DFT results

When a surface O atom (bonded to 2 H and Zn; donating an H bond to O; 0.6 Å above the adsorbate-free surface's top heavy atom) beside reacted trisilylamine (split into H8NSi3 (on O and Zn) and H (on Zn)) on hydroxylated (0001) slab of wurtzite ZnO (bridging OH: 5.6 nm⁻²) (coverage = 0.92/nm2) is calculated with r2SCAN+rVV10 (remark: the slab has an unscreened polarization field; other products may be lower), the shortest bond length O-H is 0.96 Å, the longest bond length O-H is 1.02 Å, the bond length O-Zn is 2.06 Å and the hydrogen-bond length from H to its acceptor (donated to O) is 1.56 Å. We ran r2SCAN+rVV10 on a surface O atom (bonded to 2 H; accepting an H bond from O, donating 2 H bonds to O; 1.5 Å above the adsorbate-free surface's top heavy atom) beside reacted acetic acid (split into C2H3O2 (on Al) and H (on O)) on AlN(0001) surface with 3/4 of the topmost Al atoms terminated by OH and the remaining 1/4 by H2O (coverage = 1.00/nm2) (remark: the slab has an unscreened polarization field; the surface is metastable, as it has a lower form; other products may be lower) and found that its shortest bond length O-H is 1.00 Å, its longest bond length O-H is 1.01 Å, its hydrogen-bond length from H to its acceptor (accepted from O) is 1.27 Å and its shortest hydrogen-bond length from H to its acceptor (donated to O) is 1.62 Å. When a surface O atom (bonded to 2 H; accepting an H bond from O, donating an H bond to F, donating an H bond to O; 0.2 Å above the adsorbate-free surface's top heavy atom) beside reacted HF (split into F (on Al) and H2O (with OH from the slab, with no bond to the surface)) on hydroxylated α-Al2O3(0001), with 5.1 terminal OH and 5.1 bridging OH per nm² (coverage 0.73 per nm²) is calculated with r2SCAN+rVV10 (remark: other products may be lower), the shortest bond length O-H is 0.97 Å, the longest bond length O-H is 0.98 Å, the hydrogen-bond length from H to its acceptor (accepted from O) is 1.63 Å, the hydrogen-bond length from H to its acceptor (donated to O) is 1.86 Å and the hydrogen-bond length from H to its acceptor (donated to F) is 1.86 Å.